{"formula": "MnGe4Se5(110) surface", "sg": "I4", "case": "12.3 Å slab", "xc": "r2SCAN meta-GGA", "largest local magnetic moment (spin contribution) [μ_B]": 4.373}
{"formula": "beta-vanadia", "case": "Ge(O) center (site 5 of 5), substitution level 1/20", "xc": "r2SCAN+D3(BJ)", "remark": "doubtful: differences from other cells or methods may come from unequal k-meshes, smearings or other settings", "largest local magnetic moment (spin contribution) [μ_B]": 0.831}
{"formula": "NpSbTe", "sg": "P4/nmm", "xc": "HSE06 hybrid DFT", "largest local magnetic moment (spin contribution) [μ_B]": 3.780}
{"formula": "Sr2UNiO6", "sg": "Fm-3m", "xc": "TM", "largest local magnetic moment (spin contribution) [μ_B]": 1.538}
{"formula": "Ba2CuSi2O7", "sg": "P-421m", "xc": "DFT (PBEsol)", "largest local magnetic moment (spin contribution) [μ_B]": 0.615}
{"formula": "SrUSe2O8", "sg": "P-1", "case": "neutral O vacancy (site 2 of 8), 24-atom cell", "xc": "DFT (PBEsol)", "remark": "doubtful", "largest local magnetic moment (spin contribution) [μ_B]": 1.146}
{"formula": "In5Ga3P4As4", "sg": "R3m", "case": "Va(P)⁰ center (site 1 of 4), 48 atoms per supercell", "xc": "r2SCAN+D3(BJ)", "largest local magnetic moment (spin contribution) [μ_B]": 0.089}
{"formula": "Ca3Co4Ga2(001) surface", "sg": "C2/m", "case": "7.7 Å slab", "xc": "r2SCAN meta-GGA", "largest local magnetic moment (spin contribution) [μ_B]": 1.704}
{"formula": "FeGa2Se4", "sg": "I-42m", "xc": "HSE06 hybrid DFT", "largest local magnetic moment (spin contribution) [μ_B]": 3.479}
{"formula": "NiAg2Cu4(11-20) surface", "sg": "R3m", "case": "4.0 Å slab", "xc": "WC", "largest local magnetic moment (spin contribution) [μ_B]": 0.676}
{"formula": "aluminum orthoniobate", "sg": "F-43m", "case": "F(O) center, substitution level 1/16", "xc": "MS-PBEl", "remark": "doubtful: differences from other cells or methods may come from unequal k-meshes, smearings or other settings", "largest local magnetic moment (spin contribution) [μ_B]": 0.735}
{"formula": "CaMoSiO5", "sg": "C2/c", "xc": "DFT-LDA", "remark": "doubtful: the moment doesn't fit the electron count, so bands are partly filled on this k-mesh", "largest local magnetic moment (spin contribution) [μ_B]": 1.222}
{"formula": "Mg2Sc2Co(110) surface", "sg": "I4/mmm", "case": "8.8 Å slab", "xc": "DFT (PBEsol)", "largest local magnetic moment (spin contribution) [μ_B]": 0.000}
{"formula": "gadolinium manganite(001) surface", "sg": "Pnma", "case": "10.6 Å slab", "xc": "r2SCAN meta-GGA", "remark": "not the ground state", "largest local magnetic moment (spin contribution) [μ_B]": 6.937}
{"formula": "orthorhombic lanthanum vanadium trioxide", "xc": "r2SCAN meta-GGA", "remark": "not the ground state", "largest local magnetic moment (spin contribution) [μ_B]": 1.592, "experimental value": "ordered moment 1.2 μB (for V)"}
{"formula": "Ba3Cu2O5", "case": "(010) film, about 8 Å thick (on the ordered crystal's own axes), with Sr for the outermost Ba", "xc": "DFT (PBEsol)", "largest local magnetic moment (spin contribution) [μ_B]": 0.269}
{"formula": "Mo2Rh5Co", "sg": "Amm2", "xc": "HISS", "largest local magnetic moment (spin contribution) [μ_B]": 2.326}
{"formula": "TaWV2S8", "sg": "Pmm2", "xc": "HSE06 hybrid DFT", "largest local magnetic moment (spin contribution) [μ_B]": 1.505}
{"formula": "triiron aluminide(100) surface", "sg": "I4/mmm", "case": "8.0 Å slab", "xc": "HISS", "largest local magnetic moment (spin contribution) [μ_B]": 3.095}
{"formula": "Fr3IrF6", "sg": "Fm-3m", "case": "Ir(i)⁰ center, 30 atoms per supercell", "xc": "EV93", "remark": "doubtful: differences from other cells or methods may come from unequal k-meshes, smearings or other settings", "largest local magnetic moment (spin contribution) [μ_B]": 0.924}
{"formula": "BaMnP2Se8", "sg": "P-3", "xc": "WC", "largest local magnetic moment (spin contribution) [μ_B]": 3.103}
{"formula": "blossite (copper divanadate)", "case": "(010)-oriented surface, 15.2 Å slab", "xc": "DFT (PBEsol)", "remark": "not the ground state", "largest local magnetic moment (spin contribution) [μ_B]": 0.567}
{"formula": "MnRuFeAl", "sg": "R3m", "xc": "DFT (PBEsol)", "largest local magnetic moment (spin contribution) [μ_B]": 2.310}
{"formula": "Sr2CoCuP2", "sg": "P-6m2", "case": "(11-20) surface, 7.8 Å film", "xc": "MS1", "largest local magnetic moment (spin contribution) [μ_B]": 1.854}